DFT results

Ca1 Ge2 O5 [P$\bar{1}$] by DFT (r2SCAN) => formation energy -2.28 eV per atom
As2 Co2 Eu1(001) slab [I4/mmm], terminated by half a plane of Eu, with As beneath by DFT (r2SCAN) => work function 2.14 eV